Relaxed structures from a DFT study of a free-standing (100) film of 6 cation layers cut from polar orthorhombic (Pca21) ZrO2; polar axis c, 1×2 cell, bare, doped with 2 Lu for Zr and 1 O vacancy per 51 Å² cell

They can include metastable forms, forms that only their symmetry keeps from distorting, and reference structures, such as a clean host or a free molecule. Many lattices were held, and may come from another functional. Learned potentials proposed many of the starting structures, and made any amorphous part.

A film (2 Lu, 47 O and 22 Zr atoms), relaxed in r2SCAN+rVV10:
71
Lattice="5.0622 0 0 0 10.1693 0 0 0 29.3" pbc="T T F"
O 2.482 2.48 6.989
O 2.474 7.555 6.99
O 5.057 0.076 7.142
O 5.052 5.156 7.157
Zr 1.282 3.755 7.928
Zr 1.278 8.841 7.921
Zr 3.743 1.27 8.066
Zr 3.736 6.353 8.074
O 4.856 2.792 8.808
O 4.847 7.881 8.795
O 2.417 5.035 9.024
O 2.423 10.12 9.004
O 2.415 2.505 9.594
O 2.409 7.588 9.599
O 4.831 0.315 9.861
O 4.823 5.409 9.882
Zr 3.723 3.769 10.54
Zr 3.725 8.853 10.532
Zr 1.3 1.243 10.791
Zr 1.302 6.326 10.807
O 0.263 8.022 11.442
O 0.26 2.937 11.455
O 2.657 5.049 11.803
O 2.655 10.135 11.774
O 2.668 2.515 12.184
O 2.668 7.596 12.194
O 0.268 0.416 12.548
O 0.269 5.508 12.579
Zr 1.326 3.77 13.187
Zr 1.321 8.853 13.179
Zr 3.714 1.236 13.457
Zr 3.701 6.316 13.481
O 4.754 2.982 14.097
O 4.742 8.062 14.077
O 2.353 5.051 14.51
O 2.369 10.137 14.455
O 2.361 2.517 14.802
O 2.345 7.591 14.823
O 4.759 0.433 15.194
O 4.74 5.539 15.245
Zr 3.716 3.779 15.837
Zr 3.721 8.849 15.812
Zr 1.311 1.244 16.097
Zr 1.313 6.313 16.157
O 0.305 8.067 16.733
O 0.275 2.97 16.751
O 2.685 10.162 17.071
O 2.674 5.066 17.187
O 2.693 2.543 17.437
O 2.729 7.609 17.474
O 0.277 0.387 17.824
O 0.248 5.509 17.908
Zr 1.375 8.87 18.44
Zr 1.38 3.823 18.511
Zr 3.726 1.25 18.684
Zr 3.658 6.288 18.873
O 4.923 2.847 19.441
O 5 7.879 19.536
O 2.38 0.038 19.632
O 2.244 5.112 19.864
O 2.463 2.51 20.097
O 2.51 7.733 20.134
O 4.771 0.388 20.467
O 4.601 5.468 20.598
Lu 3.934 3.645 21.104
Lu 0.93 6.798 21.124
Zr 3.626 9.097 21.228
Zr 1.281 1.322 21.253
O 0.364 2.749 22.229
O 2.405 0.084 22.311
O 4.808 7.998 22.301

A film (2 Lu, 47 O and 22 Zr atoms), relaxed in r2SCAN+rVV10:
71
Lattice="5.0622 0 0 0 10.1693 0 0 0 29.4" pbc="T T F"
O 2.509 2.472 6.987
O 2.51 7.554 6.976
O 0.023 0.07 7.141
O 0.022 5.152 7.138
Zr 1.309 3.753 7.917
Zr 1.313 8.836 7.912
Zr 3.772 1.265 8.066
Zr 3.77 6.35 8.059
O 4.885 2.788 8.799
O 4.886 7.871 8.788
O 2.45 5.032 9.005
O 2.451 10.115 9.003
O 2.444 2.5 9.596
O 2.445 7.583 9.58
O 4.859 0.313 9.863
O 4.858 5.395 9.859
Zr 3.756 3.765 10.531
Zr 3.755 8.847 10.526
Zr 1.332 1.235 10.791
Zr 1.334 6.32 10.781
O 0.285 2.924 11.448
O 0.297 8.015 11.432
O 2.682 5.041 11.776
O 2.683 10.126 11.772
O 2.693 2.504 12.196
O 2.703 7.588 12.17
O 0.295 5.492 12.545
O 0.295 0.41 12.558
Zr 1.345 3.762 13.176
Zr 1.359 8.846 13.166
Zr 3.749 1.235 13.47
Zr 3.74 6.311 13.454
O 4.778 2.974 14.093
O 4.78 8.056 14.065
O 2.387 5.048 14.465
O 2.4 10.134 14.46
O 2.377 2.51 14.833
O 2.38 7.591 14.79
O 4.79 0.437 15.232
O 4.779 5.515 15.205
Zr 3.727 3.776 15.837
Zr 3.741 8.856 15.801
Zr 1.358 1.227 16.136
Zr 1.351 6.304 16.101
O 0.326 8.073 16.72
O 0.274 2.948 16.776
O 2.691 5.056 17.1
O 2.705 10.138 17.092
O 2.741 7.603 17.431
O 2.692 2.512 17.499
O 0.293 5.503 17.838
O 0.326 0.448 17.943
Zr 1.405 8.861 18.432
Zr 1.307 3.754 18.5
Zr 3.774 6.358 18.745
Zr 3.795 1.329 18.828
O 4.942 8.013 19.432
O 4.787 3.004 19.512
O 2.343 5.131 19.657
O 2.463 10.132 19.697
O 2.32 2.542 20.201
O 2.497 7.631 20.176
O 4.724 5.556 20.5
O 4.71 0.521 20.711
Lu 3.426 4.081 21.097
Zr 3.825 8.911 21.222
Lu 1.539 0.95 21.285
Zr 1.193 6.496 21.301
O 0.085 7.851 22.242
O 2.117 5.125 22.337
O 2.595 9.811 22.424

A film (2 Lu, 47 O and 22 Zr atoms), relaxed in r2SCAN+rVV10:
71
Lattice="5.0622 0 0 0 10.1693 0 0 0 29.6" pbc="T T F"
O 2.657 1.701 7.021
O 2.66 6.786 6.997
O 0.157 4.414 7.209
O 0.159 9.508 7.22
Zr 1.402 2.949 7.929
Zr 1.409 8.031 7.914
Zr 3.905 0.534 8.137
Zr 3.902 5.615 8.121
O 2.645 4.192 8.78
O 2.646 9.274 8.78
O 5.017 2.062 9.077
O 5.016 7.147 9.058
O 2.472 6.835 9.623
O 2.472 1.754 9.657
O 4.851 4.734 9.957
O 4.847 9.826 9.983
Zr 3.599 8.288 10.548
Zr 3.605 3.21 10.565
Zr 1.059 0.905 10.908
Zr 1.063 5.981 10.88
O 2.324 4.469 11.45
O 2.329 9.56 11.457
O 0 7.537 11.849
O 5.057 2.452 11.868
O 2.545 7.142 12.246
O 2.545 2.062 12.301
O 0.2 0.05 12.724
O 0.188 5.116 12.673
Zr 1.451 3.58 13.242
Zr 1.464 8.66 13.221
Zr 3.987 1.322 13.631
Zr 3.984 6.392 13.581
O 2.73 4.851 14.115
O 2.731 9.944 14.143
O 5.058 2.858 14.593
O 5.053 7.946 14.566
O 2.506 7.524 14.887
O 2.498 2.447 14.981
O 4.846 5.525 15.355
O 4.841 0.464 15.455
Zr 3.587 3.991 15.925
Zr 3.593 9.053 15.888
Zr 1.072 6.782 16.258
Zr 1.051 1.742 16.353
O 2.342 0.199 16.845
O 2.297 5.241 16.787
O 5.019 3.263 17.289
O 0.032 8.365 17.252
O 2.589 7.919 17.525
O 2.513 2.868 17.677
O 0.186 5.913 18.002
O 0.227 0.899 18.251
Zr 1.51 9.433 18.549
Zr 1.416 4.397 18.654
Zr 4.051 7.237 18.928
Zr 3.937 2.197 19.052
O 2.74 5.709 19.433
O 2.559 0.676 19.622
O 0.058 8.816 19.892
O 0.028 3.599 19.963
O 2.592 8.28 20.176
O 2.531 3.277 20.379
O 4.999 6.354 20.646
O 4.495 1.334 21.158
Lu 1.462 1.64 21.161
Lu 3.551 4.96 21.182
Zr 3.76 9.632 21.38
Zr 1.175 7.59 21.623
O 1.991 10.044 22.173
O 2.239 6.116 22.328
O 4.717 8.442 22.603

A film (2 Lu, 47 O and 22 Zr atoms), relaxed in r2SCAN+rVV10:
71
Lattice="5.0622 0 0 0 10.1693 0 0 0 29.3" pbc="T T F"
O 2.523 2.403 7.005
O 2.533 7.504 7.005
O 0.041 0.009 7.18
O 0.045 5.099 7.158
Zr 1.327 3.691 7.936
Zr 1.333 8.775 7.948
Zr 3.785 1.206 8.094
Zr 3.793 6.29 8.083
O 4.891 2.738 8.81
O 4.906 7.813 8.828
O 2.471 4.972 9.017
O 2.465 10.058 9.048
O 2.453 2.443 9.609
O 2.462 7.527 9.608
O 4.87 0.267 9.908
O 4.875 5.34 9.878
Zr 3.77 3.705 10.548
Zr 3.768 8.793 10.558
Zr 1.359 1.177 10.823
Zr 1.342 6.27 10.806
O 0.317 2.878 11.456
O 0.311 7.971 11.472
O 2.691 4.988 11.784
O 2.708 10.071 11.827
O 2.733 2.448 12.196
O 2.716 7.541 12.194
O 0.328 0.379 12.609
O 0.303 5.442 12.562
Zr 1.365 3.7 13.178
Zr 1.375 8.8 13.202
Zr 3.765 1.183 13.515
Zr 3.759 6.267 13.468
O 4.774 2.942 14.106
O 4.8 8.008 14.107
O 2.387 5.014 14.457
O 2.417 10.079 14.543
O 2.351 2.467 14.793
O 2.382 7.55 14.801
O 4.776 5.482 15.231
O 4.808 0.399 15.291
Zr 3.697 3.74 15.804
Zr 3.743 8.791 15.851
Zr 1.347 6.299 16.11
Zr 1.414 1.148 16.189
O 0.314 8.022 16.788
O 0.127 2.823 16.875
O 2.652 5.032 17.089
O 2.889 10.089 17.227
O 2.614 2.574 17.351
O 2.758 7.526 17.433
O 0.252 5.445 17.866
O 0.664 0.542 18.025
Zr 1.346 3.765 18.448
Lu 3.919 1.417 18.538
Lu 1.344 8.795 18.477
Zr 3.733 6.311 18.753
O 4.872 7.839 19.601
O 4.985 2.905 19.65
O 2.358 5.093 19.678
O 2.433 2.486 20.126
O 2.426 7.677 20.225
O 4.607 0.278 20.348
O 4.732 5.376 20.585
Zr 0.926 1.505 21.131
Zr 3.582 3.874 21.231
Zr 3.812 8.834 21.195
Zr 1.173 6.413 21.305
O 2.175 10.14 21.584
O 4.815 2.648 22.267
O 2.299 5.075 22.264
O 5.038 7.73 22.295

A film (2 Lu, 47 O and 22 Zr atoms), relaxed in r2SCAN+rVV10:
71
Lattice="5.0622 0 0 0 10.1693 0 0 0 29.3" pbc="T T F"
O 2.542 2.463 7.008
O 2.556 7.567 6.997
O 0.066 5.157 7.146
O 0.059 0.066 7.178
Zr 1.346 3.754 7.933
Zr 1.355 8.835 7.945
Zr 3.806 1.266 8.093
Zr 3.816 6.351 8.071
O 4.915 2.794 8.81
O 4.931 7.867 8.826
O 2.495 5.035 9.007
O 2.486 10.119 9.046
O 2.477 2.504 9.616
O 2.484 7.59 9.598
O 4.894 0.323 9.906
O 4.904 5.39 9.859
Zr 3.797 3.766 10.546
Zr 3.787 8.852 10.556
Zr 1.379 1.236 10.825
Zr 1.365 6.327 10.792
O 0.334 2.929 11.462
O 0.326 8.02 11.476
O 2.714 5.049 11.772
O 2.726 10.129 11.827
O 2.752 2.509 12.211
O 2.737 7.601 12.177
O 0.321 5.489 12.534
O 0.343 0.428 12.605
Zr 1.387 3.765 13.181
Zr 1.392 8.851 13.195
Zr 3.792 1.243 13.52
Zr 3.785 6.324 13.454
O 4.83 2.968 14.125
O 4.816 8.063 14.12
O 2.42 5.073 14.446
O 2.427 10.147 14.548
O 2.397 2.533 14.819
O 2.389 7.617 14.769
O 4.822 5.503 15.173
O 4.83 0.439 15.292
Zr 3.754 3.791 15.831
Zr 3.731 8.866 15.828
Zr 1.39 6.305 16.091
Zr 1.43 1.236 16.193
O 0.265 8.028 16.829
O 0.114 2.791 16.926
O 2.743 5.101 17.058
O 2.875 10.166 17.259
O 2.603 2.629 17.396
O 2.692 7.64 17.356
O 0.353 5.464 17.766
O 0.595 0.434 17.978
Zr 1.354 8.817 18.39
Zr 1.42 3.915 18.498
Lu 3.981 1.55 18.579
Lu 3.823 6.431 18.718
O 5.007 8.036 19.59
O 0.023 2.997 19.668
O 2.398 5.208 19.718
O 2.491 7.913 20.137
O 2.534 2.6 20.193
O 4.707 0.451 20.408
O 4.842 5.51 20.572
Zr 1.015 1.67 21.218
Zr 3.867 9.015 21.206
Zr 3.652 4.069 21.254
Zr 1.263 6.585 21.266
O 2.275 0.131 21.696
O 4.912 2.862 22.303
O 2.413 5.312 22.283
O 0.035 7.88 22.262

A film (2 Lu, 47 O and 22 Zr atoms), relaxed in r2SCAN+rVV10:
71
Lattice="5.0622 0 0 0 10.1693 0 0 0 29.3" pbc="T T F"
O 2.485 2.488 6.997
O 2.48 7.56 6.98
O 5.054 0.068 7.121
O 5.048 5.139 7.129
Zr 1.276 3.761 7.931
Zr 1.28 8.845 7.91
Zr 3.744 6.35 8.05
Zr 3.751 1.267 8.055
O 4.878 2.764 8.833
O 4.873 7.853 8.797
O 2.43 5.043 8.999
O 2.434 10.125 8.979
O 2.421 2.514 9.607
O 2.425 7.594 9.588
O 4.856 0.282 9.827
O 4.854 5.366 9.835
Zr 3.726 3.777 10.545
Zr 3.73 8.858 10.529
Zr 1.284 1.25 10.776
Zr 1.295 6.332 10.77
O 0.212 2.887 11.508
O 0.243 7.989 11.454
O 2.638 10.151 11.738
O 2.639 5.064 11.762
O 2.655 2.538 12.201
O 2.669 7.614 12.188
O 0.229 0.371 12.511
O 0.231 5.454 12.509
Zr 1.31 3.779 13.194
Zr 1.33 8.871 13.17
Zr 3.725 1.255 13.45
Zr 3.722 6.322 13.447
O 4.826 7.988 14.121
O 4.825 2.902 14.223
O 2.377 0.001 14.421
O 2.365 5.082 14.443
O 2.356 2.55 14.798
O 2.397 7.634 14.816
O 4.785 5.441 15.149
O 4.78 0.396 15.154
Zr 3.736 8.894 15.809
Zr 3.681 3.766 15.868
Zr 1.278 6.361 16.049
Zr 1.284 1.293 16.122
O 0.217 8.003 16.788
O 2.673 0.025 17.039
O 0 2.799 17.091
O 2.642 5.138 17.076
O 2.532 2.583 17.356
O 2.667 7.68 17.502
O 0.203 5.511 17.702
O 0.304 0.301 17.754
Lu 3.714 1.279 18.518
Lu 1.39 3.967 18.465
Zr 1.338 8.939 18.5
Zr 3.797 6.419 18.656
O 5.039 7.806 19.528
O 2.485 0.016 19.691
O 2.576 5.195 19.722
O 2.577 2.617 20.149
O 5.041 5.121 20.304
O 2.532 7.687 20.289
O 5.011 0.232 20.385
Zr 1.462 1.207 21.208
Zr 3.63 4.033 21.237
Zr 1.252 6.43 21.223
Zr 3.828 8.982 21.198
O 0.055 2.686 21.682
O 5.061 7.694 22.153
O 2.612 0.022 22.302
O 2.441 5.215 22.32

A film (2 Lu, 47 O and 22 Zr atoms), relaxed in r2SCAN+rVV10:
71
Lattice="5.0622 0 0 0 10.1693 0 0 0 29.1" pbc="T T F"
O 5.062 0.093 6.995
O 2.529 2.628 7.001
O 5.058 5.163 6.996
O 2.528 7.712 6.991
Zr 3.797 1.359 7.945
Zr 1.262 3.898 7.945
Zr 3.793 6.44 7.934
Zr 1.265 8.985 7.934
O 2.53 0.086 8.878
O 5.061 2.628 8.902
O 2.528 5.171 8.879
O 5.06 7.713 8.868
O 5.061 0.088 9.608
O 2.529 2.629 9.612
O 5.058 5.171 9.608
O 2.528 7.714 9.605
Zr 1.259 1.362 10.591
Zr 3.794 3.901 10.592
Zr 1.261 6.445 10.584
Zr 3.793 8.986 10.583
O 2.526 0.089 11.589
O 5.059 2.632 11.627
O 2.529 5.174 11.59
O 5.059 7.716 11.576
O 5.06 0.093 12.19
O 2.528 2.632 12.187
O 5.059 5.171 12.191
O 2.528 7.717 12.197
Zr 3.802 1.371 13.215
Zr 1.258 3.895 13.216
Zr 3.786 6.434 13.205
Zr 1.274 9.004 13.205
O 2.561 0.083 14.228
O 2.502 5.181 14.23
O 5.061 7.718 14.212
O 5.06 2.633 14.323
O 2.529 2.633 14.739
O 0.03 0.1 14.77
O 5.033 5.166 14.772
O 2.531 7.718 14.808
Zr 1.23 6.432 15.778
Zr 3.829 9.007 15.776
Zr 1.269 1.412 15.859
Zr 3.786 3.859 15.857
O 2.545 0.078 16.842
O 2.513 5.192 16.844
O 0 7.721 16.815
O 5.059 2.636 17.034
O 2.528 2.634 17.247
O 0.041 0.046 17.335
O 5.018 5.227 17.337
O 2.532 7.72 17.453
Lu 3.699 1.266 18.314
Lu 1.36 4.004 18.315
Zr 3.824 6.457 18.379
Zr 1.237 8.984 18.375
O 0.003 7.719 19.421
O 2.458 0.026 19.495
O 2.606 5.239 19.495
O 2.532 2.633 19.982
O 5.036 0.184 20.065
O 0.027 5.086 20.068
O 2.536 7.716 20.22
Zr 1.441 1.216 21.004
Zr 3.624 4.052 21.005
Zr 1.233 6.45 21.045
Zr 3.834 8.989 21.044
O 0.002 2.634 21.459
O 0.003 7.721 22.017
O 2.63 0.072 22.109
O 2.436 5.196 22.109

A film (2 Lu, 47 O and 22 Zr atoms), relaxed in r2SCAN+rVV10:
71
Lattice="5.0622 0 0 0 10.1693 0 0 0 29.3" pbc="T T F"
O 4.994 0.371 7.038
O 4.966 5.386 7.011
O 2.392 7.827 7.013
O 2.558 2.867 7.345
Zr 1.167 9.204 7.894
Zr 1.173 4.214 8.004
Zr 3.679 6.641 7.995
Zr 3.801 1.539 8.194
O 4.915 7.995 8.721
O 2.432 0.204 8.966
O 0.152 2.816 8.987
O 2.61 5.195 9.097
O 4.972 0.233 9.634
O 0.104 5.39 9.618
O 2.551 7.733 9.653
O 2.944 2.455 10.247
Zr 3.852 8.984 10.612
Zr 1.288 1.271 10.683
Zr 4.112 4.04 10.717
Zr 1.502 6.368 10.789
O 0.293 7.939 11.378
O 0.502 2.88 11.601
O 2.618 0.079 11.756
O 2.643 4.963 11.874
O 0.08 5.453 12.241
O 2.684 7.611 12.231
O 0.161 0.224 12.277
Zr 1.291 8.884 13.145
Lu 1.117 3.96 13.425
Lu 3.709 1.144 13.469
Zr 3.722 6.298 13.497
O 4.393 3.048 13.936
O 4.818 7.971 14.075
O 2.291 10.054 14.501
O 2.461 5.11 14.585
O 2.165 2.46 14.745
O 2.427 7.556 14.863
O 4.958 5.329 15.028
O 4.762 0.346 15.124
Zr 3.642 3.675 15.76
Zr 3.715 8.831 15.835
Zr 1.307 1.14 16.086
Zr 1.366 6.268 16.129
O 0.212 2.878 16.673
O 0.248 7.962 16.73
O 2.692 4.996 17.118
O 2.659 10.076 17.109
O 2.612 2.43 17.456
O 2.637 7.532 17.546
O 0.219 0.301 17.805
O 0.247 5.408 17.802
Zr 1.264 3.714 18.448
Zr 1.266 8.797 18.501
Zr 3.692 1.152 18.73
Zr 3.703 6.216 18.757
O 4.795 2.791 19.377
O 4.826 7.841 19.43
O 2.369 4.957 19.686
O 2.399 10.048 19.687
O 2.397 2.401 20.247
O 2.417 7.486 20.297
O 4.848 0.156 20.451
O 4.819 5.25 20.473
Zr 3.71 3.721 21.196
Zr 3.734 8.806 21.215
Zr 1.268 1.12 21.346
Zr 1.258 6.205 21.356
O 5.03 2.521 22.106
O 5.044 7.613 22.143
O 2.452 4.917 22.288
O 2.474 10.022 22.289

A film (2 Lu, 47 O and 22 Zr atoms), relaxed in r2SCAN+rVV10:
71
Lattice="5.0622 0 0 0 10.1693 0 0 0 29.3" pbc="T T F"
O 4.959 5.435 6.999
O 2.365 7.855 7.009
O 4.998 0.392 7.091
O 2.543 2.9 7.342
Zr 1.171 9.216 7.945
Zr 1.169 4.256 7.993
Zr 3.669 6.677 7.983
Zr 3.785 1.573 8.213
O 4.854 8.056 8.744
O 2.423 0.239 9.015
O 0.124 2.877 8.966
O 2.607 5.245 9.092
O 0.096 5.454 9.603
O 2.477 7.805 9.629
O 4.952 0.289 9.696
O 2.911 2.517 10.204
Zr 3.812 9.006 10.623
Zr 1.286 1.325 10.711
Zr 4.087 4.093 10.672
Zr 1.484 6.427 10.8
O 0.265 7.989 11.387
O 0.476 2.952 11.568
O 2.644 0.194 11.834
O 2.617 4.965 11.86
O 0.065 5.474 12.244
O 2.724 7.615 12.185
O 0.136 0.351 12.335
Lu 1.288 8.892 13.195
Lu 1.13 3.986 13.397
Zr 3.773 1.083 13.543
Zr 3.715 6.342 13.472
O 4.497 2.882 13.971
O 4.779 7.899 14.178
O 2.513 5.084 14.569
O 2.432 10.083 14.575
O 2.233 2.447 14.722
O 2.389 7.544 14.891
O 5.005 5.226 15.003
O 4.87 0.274 15.093
Zr 3.68 3.678 15.771
Zr 3.733 8.757 15.853
Zr 1.382 1.127 16.108
Zr 1.362 6.236 16.113
O 0.248 2.835 16.67
O 0.261 7.906 16.792
O 2.696 4.973 17.107
O 2.715 10.059 17.142
O 2.657 2.413 17.455
O 2.665 7.509 17.555
O 0.268 0.275 17.8
O 0.244 5.35 17.787
Zr 1.294 3.687 18.448
Zr 1.299 8.771 18.52
Zr 3.733 1.116 18.734
Zr 3.736 6.198 18.758
O 4.832 2.757 19.379
O 4.876 7.794 19.463
O 2.398 4.939 19.676
O 2.44 10.023 19.705
O 2.429 2.378 20.242
O 2.457 7.465 20.31
O 4.894 0.116 20.446
O 4.851 5.218 20.471
Zr 3.741 3.694 21.194
Zr 3.771 8.781 21.233
Zr 1.306 1.094 21.346
Zr 1.283 6.185 21.355
O 5.058 2.488 22.102
O 0.015 7.585 22.163
O 2.478 4.891 22.28
O 2.513 10.006 22.301

A film (2 Lu, 47 O and 22 Zr atoms), relaxed in r2SCAN+rVV10:
71
Lattice="5.0622 0 0 0 10.1693 0 0 0 29.3" pbc="T T F"
O 2.454 2.398 7.015
O 2.479 7.519 7.004
O 5.049 5.098 7.141
O 5.032 0.007 7.204
Zr 1.262 3.695 7.94
Zr 1.274 8.777 7.959
Zr 3.712 1.208 8.112
Zr 3.741 6.294 8.069
O 4.829 2.733 8.824
O 4.853 7.809 8.848
O 2.429 4.974 8.988
O 2.395 10.06 9.075
O 2.382 2.449 9.62
O 2.405 7.531 9.602
O 4.839 5.322 9.843
O 4.798 0.274 9.933
Zr 3.722 3.709 10.54
Zr 3.693 8.796 10.573
Zr 1.277 1.191 10.847
Zr 1.268 6.283 10.791
O 0.263 2.882 11.489
O 0.227 7.957 11.49
O 2.63 5.015 11.74
O 2.638 10.088 11.874
O 2.725 2.489 12.181
O 2.647 7.561 12.176
O 0.221 5.412 12.531
O 0.246 0.377 12.629
Zr 1.375 3.748 13.162
Zr 1.306 8.791 13.221
Zr 3.646 1.154 13.517
Zr 3.709 6.303 13.459
O 4.712 8.056 14.11
O 5.011 2.734 14.289
O 2.393 5.038 14.418
O 2.176 10.128 14.625
O 2.442 2.53 14.704
O 2.266 7.542 14.783
O 4.808 5.563 15.167
O 4.496 0.478 15.321
Zr 1.087 1.484 15.813
Lu 3.737 3.831 15.822
Lu 3.709 8.761 15.829
Zr 1.293 6.337 16.148
O 0.129 2.823 17.05
O 0.196 7.875 16.983
O 2.619 5.079 17.136
O 2.633 2.35 17.412
O 2.639 7.684 17.525
O 0.566 0.34 17.608
O 0.202 5.316 17.872
Zr 4.127 1.459 18.541
Zr 1.494 3.794 18.49
Zr 1.292 8.876 18.574
Zr 3.796 6.377 18.692
O 2.995 10.023 18.986
O 4.996 7.791 19.606
O 0.095 2.799 19.668
O 2.463 5.178 19.691
O 0.207 0.203 20.231
O 2.608 2.618 20.175
O 2.458 7.783 20.293
O 4.867 5.403 20.563
Zr 3.843 9.097 21.045
Zr 1.188 1.609 21.256
Zr 3.679 4.029 21.312
Zr 1.2 6.57 21.343
O 2.602 0.281 21.884
O 5.039 7.938 22.194
O 4.977 2.769 22.27
O 2.387 5.211 22.296

A film (2 Lu, 47 O and 22 Zr atoms), relaxed in r2SCAN+rVV10:
71
Lattice="5.0622 0 0 0 10.1693 0 0 0 29.4" pbc="T T F"
O 4.975 5.794 6.978
O 4.877 0.506 7.081
O 2.315 2.939 7.141
O 2.397 8.134 7.295
Zr 1.111 4.456 7.862
Zr 3.626 1.781 8.102
Zr 3.72 6.889 8.144
Zr 1.081 9.502 8.055
O 4.883 3.218 8.703
O 2.622 5.344 8.864
O 2.517 0.291 9.141
O 4.99 8.229 9.062
O 0.069 5.633 9.584
O 5.048 0.575 9.69
O 2.64 2.724 9.872
O 2.615 7.827 10.052
Zr 3.897 4.23 10.469
Zr 3.854 9.381 10.669
Zr 1.373 1.51 10.893
Zr 1.215 6.716 10.919
O 0.149 3.019 11.424
O 2.461 5.184 11.652
O 4.808 7.938 11.781
O 2.382 10.146 11.937
O 4.981 5.353 12.123
O 4.894 0.408 12.289
O 2.384 2.522 12.569
O 1.969 7.366 12.923
Zr 1.115 4.028 13.164
Zr 3.706 6.419 13.281
Lu 0.931 9.129 13.422
Zr 3.552 1.249 13.611
O 4.869 2.799 14.101
O 2.573 5.076 14.416
O 4.312 7.928 14.435
O 0.021 5.271 14.73
O 2.46 10.01 14.739
O 4.996 0.3 15.074
O 2.592 2.425 15.237
Zr 3.959 3.871 15.764
Lu 1.445 6.147 16.042
Zr 4.006 9.02 16.152
Zr 1.425 1.156 16.282
O 0.627 8.002 16.614
O 0.134 2.688 16.856
O 2.675 4.784 17.136
O 2.653 10.023 17.324
O 2.903 7.423 17.415
O 0.148 5.232 17.507
O 0.101 0.006 17.796
O 2.416 2.214 17.977
Zr 1.167 3.687 18.525
Zr 1.407 8.603 18.491
Zr 3.741 6.021 18.704
Zr 3.712 0.996 18.951
O 4.947 7.609 19.345
O 4.967 2.498 19.574
O 2.523 4.703 19.709
O 2.413 9.832 19.838
O 2.518 7.256 20.187
O 5.049 4.953 20.259
O 4.906 10.101 20.605
O 2.68 2.069 20.706
Zr 3.817 8.547 21.242
Zr 3.94 3.488 21.317
Zr 1.413 5.957 21.29
Zr 1.385 0.823 21.547
O 0.075 7.287 22.075
O 0.183 2.342 22.29
O 2.681 4.818 22.292
O 2.554 9.617 22.422
